Simulation summary

formula	system	functional	remark	attacked-Si Bader charge [e]	leaving C Bader charge [e]
amorphous silicon oxycarbide with 9% C and no H (modelled as Si42C10O64)	reaction Si-C + H2S → Si-SH + H-C of one molecule with one Si-C bond, at one 1.88 Å bond picked as typical, with the attacked Si bonded to 2 O and 2 C, and the leaving C to 4 Si at angles of 87°, 109° and 139° to the bond, before the molecule comes	r²SCAN+rVV10	the glass is a bond-switching model	3.02	-2.75